HSE06 on r²SCAN geometries predicts that the recoil ejection of Br from the surface of Si(100)-(2×1), with one Br on each dimer atom (kick along the outward normal to the Br atom, which has 1 Br-Si bond to the surface and is outermost, 1.18 nm² cell at 0 K) (remark: the same calculation in r2SCAN missed its lab check on differences between elements' cohesive energies) has a frozen-atom removal energy (to take neutral Br far away with every atom frozen) of 3.45 eV.